PBE0@PBE run on SnGeSi14 (space group P-42m, no. 111), -1.5% uniaxial strain parallel to [100] finished: calculated lowest direct bandgap = 1.331 eV
PBE0@PBE run on Pb2SnSe2Te (space group I4mm, no. 107), -1.5% uniaxial strain parallel to [100] finished: calculated lowest direct bandgap = 0.565 eV
HSE06@PBE run on HfSi2O6 (space group C222), +1% uniaxial strain along [010] finished: calculated lowest direct bandgap = 6.865 eV
PBE0@PBE run on InGa4P5 (space group Imm2), +4.5% uniaxial strain along [100] finished: calculated lowest direct bandgap = 2.286 eV
PBE run on SrCaZrTiO6 (space group P4/n), -2.4% uniaxial strain along [110] finished: calculated lowest direct bandgap = 2.765 eV
optB88-vdW run on Cd4SSe2Te (space group Pmm2, no. 25) finished: calculated lowest direct bandgap = 0.400 eV
LDA run on WMo3Se6Te2 (space group P3m1, no. 156), +2% uniaxial strain parallel to [1-100] finished: calculated lowest direct bandgap = 0.951 eV
r2SCAN0 run on LiBiO3 (space group R-3, no. 148) finished: calculated lowest direct bandgap = 3.839 eV; vs experiment: LiBiO3 (Pccn): optical gap 1.8 eV (diffuse reflectance)
PW91 run on HfZr3O8 (space group Pmm2, no. 25), under biaxial strain of +1.5% in the (010) plane finished: calculated lowest direct bandgap = 4.172 eV
HSE06@PBE run on ZrGe2SiO8 (space group Cmmm, no. 65), +1.6% biaxial (001) strain at constant perpendicular cell length finished: calculated lowest direct bandgap = 3.804 eV
RPBE run on Cs2HfI6 (space group Fm-3m, no. 225), +3% biaxial (110) strain at constant perpendicular cell length finished: calculated lowest direct bandgap = 2.445 eV
LDA run on Cs2TeI6 (space group Fm-3m, no. 225), uniaxial [111] strain of +2%, laterally clamped finished: calculated lowest direct bandgap = 1.353 eV